## InSbF$_6$ (No. 148), at the lattice parameters of InAsF$_6$
r2SCAN results
remark: doubtful: two programs disagree under PBEsol
electron band mass: 0.87 mₑ

## PbGeSi$_4$N$_8$ (No. 82), +3% [100]/[001] shear strain
mBJ results
electron band mass: 0.46 mₑ

## tetragonal SiS2 (I-42d), at 1.5 GPa
PBEsol results
electron band mass: 0.45 mₑ

## KGaGeO$_4$ (No. 5)
LDA results
electron band mass: 0.47 mₑ

## Cs$_2$Ag$_2$ZrSe$_4$ (No. 21)
PBEsol results
remark: doubtful
electron band mass: 0.33 mₑ

## ScGe2SbTe5 (P3m1)
TASK results
electron band mass: 0.18 mₑ

## Na3TeF (Pm-3m), +0.5% biaxial strain in the (001) plane
r2SCAN results
electron band mass: 0.26 mₑ

## MgCN2 (R-3m), -3% uniaxial strain along [0001], other dimensions held
r²SCAN+rVV10 results
electron band mass: 0.97 mₑ

## Mg$_3$OSe$_2$ (No. 71)
TPSS results
electron band mass: 0.18 mₑ

## LaSb$_2$O$_4$Cl (No. 123)
PBEsol+SOC results
electron band mass: 0.27 mₑ

## β-yttrium disilicate (No. 12), pressurized to 3 GPa
HSE06 results
electron band mass: 0.53 mₑ

## HfMo$_2$S$_8$ (No. 164)
rev-vdW-DF2 results
electron band mass: 0.83 mₑ

## CAuClSe (Cmcm)
HSE06+D3 results
electron band mass: 0.80 mₑ

## ordered Au$_2$Cd$_{0.5}$Hg$_{0.5}$Br$_4$ (No. 38)
MN15-L results
electron band mass: 0.52 mₑ

## Cs2GeClBr3 (Immm), -1% biaxial strain in the (001) plane
SCAN results
electron band mass: 0.18 mₑ

## GeSi$_{13}$ (No. 8), pressurized to 0.5 GPa
r2SCAN results
remark: doubtful
electron band mass: 0.26 mₑ